Calculated properties

In experiments on PuF4 (C2/c), the density is 7.1 g/cm³. We ran r2SCAN on PuF₄ in No. 42 and found that its density is 7.91 g/cm³, its energy above competing phases is -143 meV/atom and its cohesive energy is 5.24 eV/atom.

As measured, FeS (NiAs type, P63/mmc) has a cohesive energy of 4.14 eV per atom. As measured, FeS (phase not stated) has a density of 4740 kg/m³ (293 K). When MnP-type FeS is calculated with r2SCAN, the density is 4.97 g/cm³, the cohesive energy is 4.29 eV/atom and the states at Fermi level is 0.17 per eV per atom.

When WMoF₆ in No. 123 is calculated with r2SCAN+U, the density is 4.67 g/cm³.

When Li4MgAs2 in R3m is calculated with r2SCAN, the density is 2.90 g/cm³, the energy above competing phases is 18 meV/atom and the cohesive energy is 2.80 eV/atom.

We ran r2SCAN+U on MgFeMo₂O₈ in No. 1 and found that its density is 5.01 g/cm³ and its energy above competing phases is 1 meV/atom.

We ran PBE on YbMgAg in No. 62 and found that its density is 6.90 g/cm³, its energy above competing phases is -51 meV/atom, its cohesive energy is 2.20 eV/atom and its states at Fermi level is 0.80 per eV per atom.

When Y₃AlI₃ in No. 162 is calculated with r2SCAN, the density is 4.46 g/cm³, the cohesive energy is 3.83 eV/atom and the states at Fermi level is 0.44 per eV per atom.

When Hf₄Ti₂SbAs₂ in No. 119 is calculated with r2SCAN, the density is 10.62 g/cm³, the energy above competing phases is 53 meV/atom, the cohesive energy is 5.57 eV/atom and the states at Fermi level is 0.45 per eV per atom.